First-principles data

Formula, Symmetry, Case, Functional, Remark, Result
HfSi2O6, C2, +0.8% biaxial strain in the (001) plane, GGA-PBE, -, "energy relative to the unstrained cell 0.252 meV/atom; mean in-plane stress, positive in tension 0.581 GPa"
Si6Ge5Sn, P3m1, +2% axial strain along [0001] at fixed cross-section, PET-OMat-S (machine-learned potential), -, "energy relative to the unstrained cell 4.026 meV/atom; uniaxial stress, positive in tension 2.766 GPa"
Pb2CdSeTe2, I4mm, biaxially strained by +2% in the (001) plane, r²SCAN, -, "energy relative to the unstrained cell 7.324 meV/atom; mean in-plane stress, positive in tension 1.889 GPa"
Ge5Si3, P3m1, "+3% biaxial strain parallel to (0001), zero out-of-plane strain", Tersoff (force field), -, "energy relative to the unstrained cell 23.83 meV/atom; mean in-plane stress, positive in tension 5.548 GPa"
Al4PAs3, Pmm2, biaxially strained by +1% in the (001) plane, GGA-PBE, -, "energy relative to the unstrained cell 1.552 meV/atom; mean in-plane stress, positive in tension 1.078 GPa"
Ta2VC3, Immm, biaxially strained by -2.4% in the (100) plane, PET-MAD-S 1.6 (machine-learned potential), -, "energy relative to the unstrained cell 20.57 meV/atom; mean in-plane stress, positive in tension -13.79 GPa"
Au4VO4, I-42m, "+3% uniaxial strain along [001], other dimensions held", MACE-MPA-0 (machine-learned potential), -, "energy relative to the unstrained cell 3.989 meV/atom; uniaxial stress, positive in tension 2.643 GPa"
Ga2TeSe, -, "two-dimensional structure, under an in-plane biaxial strain of +1%", GGA-PBEsol, -, "energy relative to the unstrained cell 1.174 meV/atom; mean in-plane stress, positive in tension 0.887 N/m"
hexagonal trisodium antimonide, P63/mmc, "+1.6% biaxial strain parallel to (0001), zero out-of-plane strain", GGA-PBE, -, "energy relative to the unstrained cell 2.882 meV/atom; mean in-plane stress, positive in tension 0.873 GPa"
Ge3Si3N8, C2, biaxially strained by +1.5% in the (010) plane, MACE-MPA-0 (machine-learned potential), -, "energy relative to the unstrained cell 4.704 meV/atom; mean in-plane stress, positive in tension 4.618 GPa"
Ga3Al2AsSb4, Cm, biaxially strained by -2% in the (001) plane, MACE-MPA-0+D3(BJ) (machine-learned potential), -, "energy relative to the unstrained cell 6.099 meV/atom; mean in-plane stress, positive in tension -1.803 GPa"
MgCdW2O8, P2, +1.2% uniaxial strain parallel to [001], GGA-PBE, -, "energy relative to the unstrained cell 0.917 meV/atom; uniaxial stress, positive in tension 2.069 GPa"
Co3Sn2S2, R-3m, "-3% biaxial strain parallel to (11-20), zero out-of-plane strain", PET-OMat-S (machine-learned potential), -, "energy relative to the unstrained cell 24.22 meV/atom; mean in-plane stress, positive in tension -8.965 GPa"
TaCr3VN5, Cm, +2.4% uniaxial strain parallel to [010], MACE-MPA-0 (machine-learned potential), -, "energy relative to the unstrained cell 5.114 meV/atom; uniaxial stress, positive in tension 7.523 GPa"
body-centered tetragonal elemental tin, I4/mmm, biaxially strained by +2.4% in the (110) plane, PET-OMat-S (machine-learned potential), -, "energy relative to the unstrained cell 2.572 meV/atom; mean in-plane stress, positive in tension 0.238 GPa"
PbSnS2, R-3m, "+1.5% biaxial strain parallel to (11-20), zero out-of-plane strain", GGA-PBEsol, -, "energy relative to the unstrained cell 4.548 meV/atom; mean in-plane stress, positive in tension 1.976 GPa"
Zn3SSeTe, P3m1, "+3% biaxial strain parallel to (11-20), zero out-of-plane strain", Stillinger-Weber (force field), -, "energy relative to the unstrained cell 24.47 meV/atom; mean in-plane stress, positive in tension 4.980 GPa"
BiSbSe2Te, -, "two-dimensional structure, +2% uniaxial strain along the shortest lattice vector", PET-MAD-S 1.6+D3(BJ) (machine-learned potential), -, "energy relative to the unstrained cell 2.053 meV/atom; uniaxial stress, positive in tension 1.057 N/m"
B20 ruthenium monosilicide, -, biaxially strained by +0.75% in the (001) plane, LDA, -, "energy relative to the unstrained cell 1.473 meV/atom; mean in-plane stress, positive in tension 2.432 GPa"
La2YLuO6, P21/c, +3% biaxial strain in the (001) plane, GGA-PBE, doubtful, energy relative to the unstrained cell 18.91 meV/atom
In6PNAs2Sb2, Cm, +3.6% shear strain between [100] and [010], PET-OMat-S (machine-learned potential), -, energy relative to the unstrained cell 3.362 meV/atom; shear stress 1.065 GPa
SnSe, -, "sheet, -1% biaxial strain in its plane", SevenNet-0 (machine-learned potential), -, "energy relative to the unstrained cell 1.450 meV/atom; mean in-plane stress, positive in tension -0.526 N/m"
Fe3PdNi2, C2/m, biaxially strained by +1% in the (001) plane, PET-OMat-S (machine-learned potential), -, "energy relative to the unstrained cell 1.981 meV/atom; mean in-plane stress, positive in tension 2.592 GPa"
Ni2CuSn, R3m, biaxially strained by +1% in the (0001) plane, SevenNet-0 (machine-learned potential), -, "energy relative to the unstrained cell 1.241 meV/atom; mean in-plane stress, positive in tension 1.544 GPa"
SnSi3, P3m1, +1.6% uniaxial strain parallel to [11-20], PBE0, doubtful: it includes the strain energy of another functional's geometry, energy relative to the unstrained cell -0.330 meV/atom
lead dibromide, Cmce, biaxially strained by +1% in the (001) plane, LDA, -, "energy relative to the unstrained cell 0.659 meV/atom; mean in-plane stress, positive in tension 0.314 GPa"
Sr2TiNbO6, P4/mmm, biaxially strained by +2.4% in the (110) plane, MACE-MPA-0 (machine-learned potential), -, "energy relative to the unstrained cell 15.09 meV/atom; mean in-plane stress, positive in tension 7.419 GPa"
Mg2SnGeO6, R3, "+1% biaxial strain parallel to (0001), zero out-of-plane strain", MACE-MPA-0 (machine-learned potential), -, "energy relative to the unstrained cell 2.798 meV/atom; mean in-plane stress, positive in tension 4.036 GPa"
AlGaO3, R3c, biaxially strained by +2% in the (11-20) plane, MACE-MPA-0 (machine-learned potential), -, "energy relative to the unstrained cell 8.899 meV/atom; mean in-plane stress, positive in tension 7.388 GPa"
tetragonal CaTiO3, I4/mcm, "+2% biaxial strain in the (001) plane, other dimensions held", PET-MAD-S 1.6 (machine-learned potential), -, "energy relative to the unstrained cell 10.62 meV/atom; mean in-plane stress, positive in tension 7.284 GPa"
B3N2P, Imm2, -0.8% uniaxial strain parallel to [100], LDA, -, "energy relative to the unstrained cell 0.918 meV/atom; uniaxial stress, positive in tension -4.763 GPa"
GeSiO4, Cmmm, +1% uniaxial strain parallel to [001], PET-OMat-S (machine-learned potential), -, "energy relative to the unstrained cell 1.286 meV/atom; uniaxial stress, positive in tension 4.542 GPa"